compound  symmetry  case  theory  average distance between Ba and its 12 nearest neighbours [Å]  average distance between Na and its 12 nearest neighbours [Å]
Li₄BaNaSi₂  P2₁/m  2/2 superlattice  DFT (PBE)  3.479  3.465